Q: What does PBEsol ΔSCF on r2SCAN+rVV10 geometries give for a Cl atom (bonded to Si of the surface; one of 2 alike) of reacted SnCl4 (split into Cl2Sn (on Si) and 2 × Cl (on Si)) on Si(100)-p(2×2) (clean, buckled dimers) (coverage 0.85 per nm²) (remark: not checked against measurements; other products may be lower)?
A: The Cl 2p3/2 core-level shift (CLS) from the line of Cl bound to Sn in gas-phase SnCl4 is -2.20 eV.

Task: estimate the r2SCAN ΔSCF on r2SCAN+rVV10 geometries result for a Cl atom (bonded to O of the surface) of reacted Cl2 (split into Cl (on O) and Cl (on Hf)) on clean monoclinic HfO2(-111) surface (coverage 0.76 per nm²) (remark: not checked against measurements; other products may be lower; less sure, as electrons probably drifted into a level that the hole pulls down).
Answer: Cl 2p3/2 core-level shift (CLS) from Cl bonded to Cl in the free Cl2 molecule -2.02 eV and ΔBE_final-state(Cl 2p3/2) relative to Cl bonded to Cl in Cl2(g) -2.08 eV

Task: estimate the r2SCAN ΔSCF on r2SCAN+rVV10 geometries result for a Cl atom (in Cl2HOSi; bonded to Si; one of 2 alike) of the adsorbed product of the step O-SiCl3* + H2O → O-SiCl2(OH)* + HCl (earlier: SiCl4 binds at O-H and loses Cl as HCl) on amorphous SiO2 surface at a coverage of 4.1 OH per nm² (coverage 0.69 per nm²) (remark: not checked against measurements; one small patch, and a learned potential made the glass; the surface is metastable, as it has a lower form; the product may have lower forms).
Answer: Cl 2p3/2 core-level shift (CLS) from the line of Cl bound to Si in gas-phase SiCl4 -0.80 eV, initial-state contribution to the Cl 2p3/2 core-level shift relative to Cl bonded to Si in gas-phase SiCl4 -0.40 eV and electronic relaxation part of the chlorine 2p3/2 XPS shift, referenced to Cl attached to Si in SiCl4 vapour -0.40 eV

Task: estimate the r2SCAN ΔSCF on r2SCAN+rVV10 geometries result for a Cl atom (in Cl2HSi; bonded to Si; accepting an H bond from O; one of 2 alike) of the adsorbed product of the step O-H* + SiHCl3 → O-SiHCl2* + HCl on hydroxylated α-Al2O3(0001) surface with 15.3 bridging OH groups per nm² (coverage 0.73 per nm²) (remark: not checked against measurements; the product may have lower forms).
Answer: Cl 2p3/2 core-level shift (CLS) from the line of Cl bound to Si in gas-phase SiHCl3 -2.50 eV, initial-state contribution to the Cl 2p3/2 core-level shift relative to Cl bonded to Si in gas-phase SiHCl3 -1.53 eV and electronic relaxation part of the chlorine 2p3/2 XPS shift, referenced to Cl attached to Si in SiHCl3 vapour -0.97 eV

Q: What does r2SCAN ΔSCF on r2SCAN+rVV10 geometries give for a Cl atom (in ClMoO2; bonded to Mo) of the adsorbed product of the step O-H* + MoO2Cl2 → O-MoO2Cl* + HCl on hydroxylated rutile SnO2(110), with 4.7 terminal OH and 4.7 bridging OH per nm² (coverage 0.78 per nm²) (remark: not checked against measurements; the product may have lower forms)?
A: The Cl 2p3/2 core-level shift (CLS) from the line of Cl bound to Mo in gas-phase MoO2Cl2 is -2.27 eV, the initial-state contribution to the Cl 2p3/2 core-level shift relative to Cl bonded to Mo in gas-phase MoO2Cl2 is -1.28 eV and the electronic relaxation part of the chlorine 2p3/2 XPS shift, referenced to Cl attached to Mo in MoO2Cl2 vapour is -0.99 eV.

Task: estimate the r2SCAN ΔSCF on r2SCAN+rVV10 geometries result for a Cl atom (bonded to Si, and to Mo of the surface; one of 3 alike) of intact adsorbed SiHCl3 on uncovered (110) face of molybdenum (coverage 0.89 per nm²) (remark: not checked against measurements; at best metastable, as a reacted form is lower).
Answer: Cl 2p3/2 binding energy shift relative to Cl bonded to Si in gas-phase SiHCl3 (work function of the adsorbate-free surface added) -1.00 eV, initial-state contribution to the chlorine 2p3/2 chemical shift from chlorine bonded to silicon in SiHCl3 vapour, corrected by adding the adsorbate-free substrate's work function 1.74 eV and Cl 2p3/2 BE shift due to final-state effects, referenced to Cl bound to Si in SiHCl3 vapor (WF of the adsorbate-free surface added to the BE) -2.74 eV

Task: estimate the RPBE ΔSCF on r2SCAN+rVV10 geometries result for a Cl atom (bonded to Si; one of 5 alike) of intact adsorbed Si2Cl6 on p(2×2)-O/Ir(111) (0.25 ML, fcc hollow) (coverage 0.98 per nm²) (remark: not checked against measurements; at best metastable, as a reacted form is lower; a charge-transfer final state, so the main line may lie higher).
Answer: Cl 2p3/2 binding energy shift relative to Cl bonded to Si in gas-phase Si2Cl6 (work function of the adsorbate-free surface added) -1.01 eV

Q: What does RPBE ΔSCF on r2SCAN+rVV10 geometries give for a Cl atom (in C10H9ClHf; bonded to Hf, and to 2 W of the surface) of reacted HfCp2Cl2 (split into C10H9ClHf (on W), H (on W) and Cl (on W)) on uncovered (110) face of tungsten (coverage 0.88 per nm²) (remark: not checked against measurements; other products may be lower)?
A: The core-level Cl 2p3/2 binding-energy shift (relative to Cl bonded to Hf in gaseous HfCp2Cl2, after adding the adsorbate-free surface's work function) is 0.00 eV.

Q: What does r2SCAN ΔSCF on r2SCAN+rVV10 geometries give for a Cl atom (bonded to Mo) of intact adsorbed MoCl5 on bare Ru(0001) (coverage 0.99 per nm²) (remark: not checked against measurements; a charge-transfer final state, so the main line may lie higher)?
A: The Cl 2p3/2 binding energy shift relative to Cl bonded to H in gas-phase HCl (work function of the adsorbate-free surface added) is -5.15 eV and the Cl 2p3/2 BE shift due to final-state effects, referenced to Cl bound to H in HCl vapor (WF of the adsorbate-free surface added to the BE) is -3.99 eV.

Q: What does HSE06 ΔSCF on r2SCAN+rVV10 geometries give for a Cl atom (no bond to the surface; accepting an H bond from N, accepting 2 H bonds from O) of reacted HCl (split into Cl (with no bond to the surface) and H (on O)) on AlN(10-10) with coadsorbed OH and H, one on each first-layer Al and N atom, respectively (coverage 1.08 per nm²) (remark: not checked against measurements; the surface is metastable, as it has a lower form; other products may be lower)?
A: The Cl 2p3/2 core-level shift (CLS) from the line of Cl bound to H in gas-phase HCl is -4.82 eV.

Task: estimate the PBEsol ΔSCF on r2SCAN+rVV10 geometries result for a Cl atom (in Cl4Nb; bonded to Nb) of reacted NbCl5 (split into Cl4Nb (on Rh) and Cl (on Rh)) on uncovered (111) face of rhodium (coverage 1.01 per nm²) (remark: not checked against measurements; other products may be lower).
Answer: ΔEB(Cl 2p3/2) vs. the mean for inequivalent Nb-bound Cl in NbCl5(g) after adding the work function Φ of the adsorbate-free surface -2.49 eV

Q: What does r2SCAN ΔSCF on r2SCAN+rVV10 geometries give for a Cl atom (bonded to Al) of intact adsorbed AlCl on uncovered (111) face of copper (coverage 1.14 per nm²) (remark: not checked against measurements)?
A: The core-level Cl 2p3/2 binding-energy shift (relative to Cl bonded to Al in gaseous aluminium monochloride, after adding the adsorbate-free surface's work function) is -1.53 eV, the initial-state part of the Cl 2p3/2 shift (relative to Cl bonded to Al in gaseous aluminium monochloride, after adding the adsorbate-free surface's work function) is 0.49 eV and the final-state (screening) part of the Cl 2p3/2 shift (relative to Cl bonded to Al in gaseous aluminium monochloride, after adding the adsorbate-free surface's work function) is -2.02 eV.